DFT results

compound; symmetry; case; functional; result
Ti2AlC MAX phase; P63/mmc; Pb substituting for Al, 5.56% Pb; HSE; DOS within ~0.4 eV of E_F 0.273 states/eV per atom
hexagonal SnTe2; #186; antimony on the tellurium site (site 1 of 2), 1 in 16; r²SCAN; DOS within ~0.4 eV of E_F 0.450 states/eV per atom
auricupride (AuCu3); -; (311) surface, 5.6 Å film; GGA-PBEsol; WF 4.81 eV
face-centered cubic Ni; -; beryllium on a lattice site, 1 in 27; r²SCAN; substitution energy E_sub -0.56 eV